DFT results

According to HSEsol, the (110) tetragonal Ta4Ru3Al surface (space group P4/mmm) (slab thickness = 4.2 Å) (remark: doubtful: it includes the strain energy of another functional's geometry) has a surface energy γ of 2.5 J m-2.
According to HSEsol+SOC, the (110) orthorhombic ZrAuGa surface (space group Pnma) (slab thickness = 3.4 Å) (remark: doubtful: it includes the strain energy of another functional's geometry) has a surface energy γ of 1.9 J m-2.
According to DFT (r2SCAN), hexagonal Zr2V3Ir (space group P63/mmc) has a formation energy of -0.5 eV/atom.
At the hybrid DFT (HSE06) level, the (010) orthorhombic Zn2HfO4 surface (space group Pbam) (slab thickness = 4.8 Å) shows a freestanding-film absorptance A(589 nm) of 0.000 % and a freestanding-film absorptance A(193 nm) of 3.847 %.
According to vdW-DF2, rhombohedral lithium hafnium chloride (space group R-3) (remark: doubtful) has an effective mass of electrons of 2.88 m0.
At the HSE12s level, the (111) cubic cesium hafnium bromide surface (slab thickness = 12.4 Å) shows a computed energy band gap of 4.7 eV.
At the hybrid DFT (HSE06) level, the (100) orthorhombic TlO4Cl surface (slab thickness = 9.3 Å) shows a surface energy γ of 0.1 J m-2.
According to hybrid DFT (HSE06), the (110) tetragonal CaSc4Zn5 surface (space group P4/mmm) (slab thickness = 7.1 Å) (remark: doubtful: it includes the strain energy of another functional's geometry) has a surface energy γ of 1.2 J m-2.
According to DFT (r2SCAN), a neutral arsenic vacancy defect (Vac_As) (site 5 of 6) in trigonal GaAlAs2 (space group P3m1) (simulation box of 48 atoms) (remark: doubtful: the moment doesn't fit the electron count, so bands are partly filled on this k-mesh) has a computed E_LUMO − E_HOMO of 0.000 eV.
According to DFT (r2SCAN), tetragonal CaIr2SiGe (space group I4mm) has a mean density of states in a window of roughly ±0.4 eV centred on EF of 0.278 states/eV per atom.
At the DFT (r2SCAN) level, an arsenic-on-germanium substitution (As_Ge) in tetragonal MgAu6Ge (space group P4/mmm) (substitution level 1/4) (remark: doubtful: the k-mesh, or the interpolation on it, may be too coarse) shows a cell parameter a of 4.101 angstrom and a length of lattice vector c of 8.373 angstrom.
At the r2SCAN+D3(BJ)-ATM level, the (010) surface of Cu2CdSiS3Se (space group Cm) (7.7 Å film) shows a surface energy γ of 0.7 J m-2.
At the DFT (PBEsol) level, an aluminum-on-gallium substitution (Al_Ga) (11-fold site) in monoclinic CoGa2 (space group P21/m) (substitution level 1/24) shows a mean density of states in a window of roughly ±0.4 eV centred on EF of 0.411 states/eV per atom.
At the r2SCAN+rVV10 level, tetragonal La4PdAg3 (space group P4/mmm) shows a V/N of 26 A^3/atom.
According to DFT (r2SCAN), trigonal BeZn2Se3 (space group P3m1) has a V/N of 21 A^3/atom.
At the DFT (r2SCAN) level, the (110) tetragonal Sc5RhGa4 surface (space group P4/mmm) (slab thickness = 9.3 Å) shows an average nearest-neighbor distance of 2.820 angstrom, an extent of the slab's atomic coordinates along the surface normal of 7.300 angstrom and a shortest interatomic distance d_min of 2.585 angstrom.